Calculated properties

chalcopyrite ZnGeAs2 (I-42d), Ga substituting for Ge, 1 in 10
functional: DFT (PBEsol)
remark: doubtful
substitution energy E<sub>sub</sub>: -0.26 eV

Mg3Sc4Rh (P4/mmm)
functional: r2SCAN+D3(BJ)-ATM
remark: doubtful
net magnetic moment μ: 0.13 μB/atom

(10-10)-oriented trigonal In<sub>6</sub>N<sub>3</sub>PAs<sub>2</sub> surface (#157), t<sub>film</sub> = 5.8 Å
functional: N12
ionization energy: 4.73 eV

monoclinic Al<sub>2</sub>InGa<sub>3</sub>As<sub>2</sub>Sb<sub>4</sub> (#5)
functional: SevenNet-l3i5 (machine-learned potential)
remark: doubtful: the cell and its end members may not have kept one structure
ΔE<sub>mix</sub> vs. C222 In<sub>3</sub>Ga<sub>3</sub>As<sub>2</sub>Sb<sub>4</sub> and C222 Al<sub>3</sub>Ga<sub>3</sub>As<sub>2</sub>Sb<sub>4</sub>: 4.074 meV per atom

(110)-oriented tetragonal Ta<sub>2</sub>VMo<sub>3</sub> surface (#123), t<sub>film</sub> = 8.9 Å
functional: DFT (PBEsol)
surface formation energy: 2.90 J m⁻²

orthorhombic NiGa<sub>2</sub>Al (#63)
functional: DFT (PBEsol)
length of lattice vector a: 3.529 Å
b-axis length: 8.613 Å
c lattice constant: 7.548 Å
crystal density: 6.517 g/cc
mean NN distance: 2.456 Å
separation of the closest pair of atoms: 2.450 Å

monoclinic Al<sub>2</sub>O<sub>3</sub> (alumina) (#15), (010) face, t<sub>film</sub> = 8.6 Å
functional: HSE06 hybrid DFT
surface formation energy: 1.70 J m⁻²
lab value: Al2O3 (phase not stated): mean surface energy 0.905 J/m² (face)

monoclinic FeNb<sub>2</sub>O<sub>6</sub> (iron(II) niobate) (#12), (010) face, t<sub>film</sub> = 5.6 Å
functional: HSE06 hybrid DFT
mean NN distance: 1.864 Å
slab thickness d between the centres of the outermost atoms: 4.521 Å
separation of the closest pair of atoms: 1.737 Å

Cu3Sn, (0001) film, about 8 Å thick
functional: DFT-LDA
calculated band gap: 0.00 eV

(101)-oriented tetragonal PdIn<sub>4</sub> surface (#125), t<sub>film</sub> = 8.5 Å
functional: rMS-RPBEl
E<sub>vac</sub> − E<sub>F</sub>: 4.01 eV

(110)-oriented orthorhombic Ta<sub>2</sub>CN surface (#36), t<sub>film</sub> = 12.4 Å
functional: HSE06 hybrid DFT
average DOS within approximately ±0.2 eV of the Fermi level: 0.328 states/eV per atom

(001)-oriented tetragonal CoNi<sub>2</sub>Al<sub>2</sub> surface (#139), t<sub>film</sub> = 14.4 Å
functional: DFT-LDA
average DOS within approximately ±0.2 eV of the Fermi level: 0.589 states/eV per atom

(11-20)-oriented trigonal In<sub>2</sub>Al<sub>2</sub>N<sub>3</sub>P surface (#156), t<sub>film</sub> = 8.5 Å
functional: TM
calculated band gap: 0.44 eV

(100)-oriented orthorhombic Yb<sub>3</sub>Co surface (#62), t<sub>film</sub> = 3.6 Å
functional: r2SCAN meta-GGA
remark: doubtful
net magnetic moment μ: 0.35 μB/atom

(110)-oriented monoclinic Ca<sub>4</sub>O<sub>3</sub>F<sub>2</sub> surface (#12), t<sub>film</sub> = 12.6 Å
functional: HSE03
calculated E<sub>g</sub> (direct): 3.187 eV

(100)-oriented orthorhombic Hf<sub>2</sub>TiIrO<sub>8</sub> surface (#35), t<sub>film</sub> = 10.0 Å
functional: HISS
remark: doubtful: it includes the strain energy of another functional's geometry
surface formation energy: 1.53 J m⁻²

(010)-oriented monoclinic CoTiRhSe<sub>4</sub> surface (#8), t<sub>film</sub> = 5.2 Å
functional: r2SCAN meta-GGA
maximum site-projected spin moment: 2.022 μ_B

orthorhombic La<sub>2</sub>CuO<sub>4</sub> (lanthanum cuprate) (#64), Sc-for-La substitution (Sc<sub>La</sub>), site fraction 1/8
functional: r2SCAN+SOC
substitution energy E<sub>sub</sub>: 0.75 eV

monoclinic GaAl<sub>5</sub>N<sub>5</sub>P (#8), neutral Al-site vacancy (V<sub>Al</sub>) (site 2 of 5), 36-atom simulation cell, with respect to the elemental phases
functional: SOGGA
remark: doubtful: it includes the strain energy of another functional's geometry
formation enthalpy: 2.23 eV

rhombohedral BaCaBiBr (#166), neutral Br antisite on the Bi site (Br<sub>Bi</sub>), 32-atom simulation cell
functional: HISS
remark: doubtful: the moment doesn't fit the electron count, so bands are partly filled on this k-mesh
calculated largest gap near E<sub>F</sub>: 1.802 eV
calculated occupied-unoccupied gap: 0.000 eV
total magnetic moment per cell: 1.75 μ_B
maximum site-projected spin moment: 0.062 μ_B

BiInTe3 (P21/m), sheet, 1 layer
functional: r2SCAN+D3(BJ)
ionization energy: 5.35 eV

orthorhombic W<sub>2</sub>Co<sub>4</sub>NiPt (#65)
functional: DFT (PBEsol)
average DOS within approximately ±0.4 eV of the Fermi level: 0.898 states/eV per atom
ΔE<sub>mix</sub> vs. P4/mmm WCo<sub>2</sub>Pt and P4/mmm WCo<sub>2</sub>Ni: -3.410 meV per atom

Ge5Si (P31m), Al substituting for Si, 1 in 6
functional: rev-vdW-DF2
calculated occupied-unoccupied gap: 0.000 eV

trigonal ordered MoVS<sub>1.5</sub>Se<sub>2.5</sub> (#156), Bi-for-vanadium substitution (Bi<sub>V</sub>) (next to 6 Se), site fraction 1/6
functional: rev-vdW-DF2
substitution energy E<sub>sub</sub>: 4.02 eV